m-HfO2, Sn(Hf)-Sr(Hf) associate, charge -1, spin 1/2, about C1 symmetry, nucleus: Sr with 7 O at 2.27 to 2.52 Å, part of the defect, 4.45 Å from the atom with the most spin / HSE (remark: this charge is never the stable one; the isotropic part lacks core polarization) / principal ⁸⁷Sr hyperfine value (smallest in size): -8.24 MHz / principal ⁸⁷Sr hyperfine value (middle in size): -8.26 MHz / principal ⁸⁷Sr hyperfine value (largest in size): -18.7 MHz